Simulation summary

| crystal | symmetry | case | method | remark | result |
|---|---|---|---|---|---|
| BaCa2Mg | P4/mmm | (110) surface, 8.3 Å film | MS-PBEl | - | density of states within about 0.2 eV of the Fermi level 1.222 states/eV per atom |
| Sn2CuAuPd | - | slab cut parallel to the (11-20) plane, slab thickness of about 9 Å, indexed in the ordered cell, Sn atoms nearest the surface replaced with Bi | BEEF-vdW | - | work function 4.49 eV |
| Y2NiIn | P4/mmm | (110) surface, 7.2 Å film | DFT-PBEsol | - | work function 3.44 eV |
| tetragonal ScNaRb2Br6 | I4/m | iodine on the bromine site (2-fold site), sublattice concentration 1/30 | MS0 | doubtful: it includes the strain energy of another functional's geometry | substitution energy 0.68 eV |
| rhombohedral Cu4Pt3 | R3m | (11-20) surface plane, slab thickness = 4.0 Å | DFT-HSE06 | - | density of states within about 0.2 eV of the Fermi level 0.532 states/eV per atom |
| triclinic V5O12 | P1 | titanium on the vanadium site (site 5 of 5), 20% Ti doping | HSEsol | - | theoretical widest gap near the Fermi level 3.274 eV; theoretical gap between filled and empty levels 3.274 eV; net spin moment of the cell 0.000 μB; largest spin moment on one atom 0.000 μB |
| tetragonal CuW4Ta5 | P4/mmm | - | PET-OMAD-S (machine-learned potential) | - | energy of formation -0.03 eV/atom |
| Hf2PtNiSi2 | R3m | (11-20) surface, 10.4 Å film | TASK | - | ionization energy 3.72 eV |
| rock-salt HfC | Fm-3m | palladium on the hafnium site, sublattice concentration 1/16 | optPBE-vdW | - | density of states within about 0.4 eV of the Fermi level 0.166 states/eV per atom |
| VPdS2 | P-6m2 | neutral S vacancy, 36-atom cell, from the pure elements | SevenNet-0 (machine-learned potential) | - | defect formation energy 2.14 eV |
| monoclinic Al3Ga4As7 | C2 | neutral oxygen at an interstitial site, 28-atom supercell | DFT-HSE06 | - | theoretical widest gap near the Fermi level 1.753 eV; theoretical gap between filled and empty levels 1.753 eV |
| monoclinic Ga4InBP6 | Cm | - | HSEsol | - | theoretical band gap 1.27 eV |
| monoclinic SiC3N4 | Pm | - | DFT-HSE06 | - | density 3.385 g/cm³; mean distance to the nearest neighbour 1.484 Å; lattice constant a 4.118 Å; lattice constant b 2.479 Å; lattice constant c 5.773 Å; β of the conventional cell 90.34 ° |
| Pt2Pd2Sn | C2/m | (110) surface, 10.2 Å film | DFT (LDA) | - | density of states within about 0.2 eV of the Fermi level 0.840 states/eV per atom |
| hexagonal Rh6ZrGe4 | P-6m2 | neutral germanium vacancy defect (9-fold site), 33-atom supercell | DFT-r2SCAN | - | density of states within about 0.4 eV of the Fermi level 0.533 states/eV per atom |
| rhombohedral ZnMg3Si2O8 | R-3m | nitrogen on the oxygen site (3-fold site), sublattice concentration 1/16 | DFT-HSE06 | - | theoretical widest gap near the Fermi level 2.457 eV; theoretical gap between filled and empty levels 1.786 eV; net spin moment of the cell 1 μB; largest spin moment on one atom 0.531 μB |